Simulation summary

Formula	Space group	Functional	Result
ordered Sn0.1Ge0.9	Cm	PET-OMAD-S (machine-learned potential)	G_VRH 34.44 GPa; aggregate Young's modulus Y (VRH) 86.59 GPa; ν_H 0.257; empirical-model Hv 5.200 GPa; longitudinal sound velocity v_l (polycrystalline) 4.431 km/s; transverse elastic wave velocity in the polycrystal 2.533 km/s
CdSnGa4O8	F-43m	MACE-MPA-0 (machine-learned potential)	cell volume per atom 12.3 Å³ per atom